First-principles data

* β-Si3N4 (space group P63/m, #176), O replacing N (O(N)), charge -2, spin 1/2, on the N site with 3 Si at a mean 1.74 Å, about C1 symmetry: DD-PBE0 on HSE06 geometries (remark: this charge is never the stable one) total spin population on the N atoms 0.26 electrons, total spin population on the O atoms 0.05 electrons, total spin population on the Si atoms 0.68 electrons
* sinoite (Si2N2O), missing Si atom (v(Si)), charge +1, spin 1/2, about C1 symmetry: DD-PBE0 on HSE06 geometries (remark: the state is in doubt) total spin population on the N atoms 0.17 electrons, total spin population on the O atoms 0.84 electrons, total spin population on the Si atoms -0.01 electrons